Simulation summary

[RPBE ΔSCF on r2SCAN+rVV10 geometries] adsorbate-free W(110), C atom (in C6H15O3Si; bonded to 2 H, O and C; C-O 1.44 Å, C-C 1.51 Å; one of 2 alike) of reacted Si(OEt)4 (split into C6H15O3Si (on W) and C2H5O (on W)), coverage 0.88 per nm² (remark: not checked against measurements; other products may be lower): core-level C 1s binding-energy shift (relative to C bonded to 2 H, O and C in gaseous Si(OEt)4, after adding the adsorbate-free surface's work function) = -0.95 eV